First-principles data

We ran DFT-PBEsol on a neutral Mg antisite on the Y site in MgY2SiO6 [R-3, no. 148] (40-site supercell, all Δμ = 0 relative to the elemental phases) and found that its energy of formation is 5.02 eV.
When a neutral missing Mg atom in MgCu2SbS4 [I-42m, no. 121] (32-site supercell, all Δμ = 0 relative to the elemental phases) is calculated with DFT-HSE06 (remark: doubtful: it includes the strain energy of another functional's geometry), the energy of formation is 2.19 eV.